{"compound": "periodic stack of TiO2 and SnO2 (110) layers sharing one rutile lattice", "system": "repeating sequence of 1 then 1 cation planes, unstressed cell", "method": "PBEsol", "remark": "not checked against measurements", "reaction energy for formation from 0.5 TiO2 (rutile) + 0.5 SnO2 (rutile) [meV per formula unit]": 89.5}